DFT results

LiNb2Po4OCl10 (P1)
functional: r2SCAN+rVV10
magnetization M: 0.00 Bohr magnetons per atom